Simulation summary

With GGA-PBEsol, we obtain for Mn6NiBi2 [P-62m] (-1% biaxial strain in the (10-10) plane) (remark: doubtful) a magnetic moment per atom of 0.03 μ_B/atom.
With r²SCAN, we obtain for RbPbBi [#186] (on the lattice of RbSnBi) a K0 of 22 GPa.
With GGA-PBEsol, we obtain for NbWRu2Ni4Si10 [#5] (at 4.5 GPa) a volume per atom of 13.9 A^3/atom.
With r2SCAN+rVV10, we obtain for L12 Fe3Ga (-0.75% uniaxial strain along [111]) a computed energy gap of 0.00 eV.
Calculations on Ga2AlSb3 [#8] with PET-OMat-S+D3(BJ) (machine-learned potential) yield a formation energy from the elements of -0.08 eV/atom.
With GGA-PBEsol, we obtain for ZnCd3Te4 [#221] a formation energy from the elements of -0.21 eV/atom.
Calculations on ErSeI [#59] (+0.5% biaxial strain in the (001) plane) with rVV10+SOC (remark: not the ground state) yield a density of states N(E) averaged over approximately EF ± 0.2 eV of 1.138 states/eV per atom, a largest on-site spin moment of 2.542 μB and a maximum magnitude of the site-projected orbital moment of 1.850 μB.
Calculations on BNH5Br [#36] (on the lattice of BNH5Cl) with r2SCAN+D3(BJ) yield a 50th-percentile optical transition energy of 10.08 eV.